Calculated properties

We ran Boltzmann equation in r2SCAN+U, with Cd's mass set to 40 on Cu$_{2}$CdO$_{4}$ in I4$_{1}$/a (temperature: 300, mass of: Cd, mass: 40.0) and found that its ratio of four-phonon to total scattering for heat-transporting modes at T = 300 K in an r2SCAN+U BTE calculation with the mass of one atomic species altered is 5.4 %, its mean free path Λ$_{50}$ at which the normalised cumulative κ$_{lat}$ reaches 0.5 (r²SCAN+U BTE, one element's mass modified, T = 300 K) is 41.2 nm, its a-axis lattice thermal conductivity at 300 K (BTE, r2SCAN+U, atomic mass of one element modified) is 10.71 W/(m·K), its r2SCAN+U phonon thermal conductivity in the b direction at 300 K from the Boltzmann transport equation with one element's atomic mass changed is 10.71 W/(m·K) and its lattice thermal conductivity along the c axis at 300 K (BTE, r2SCAN+U, one element's mass altered) is 14.22 W/(m·K).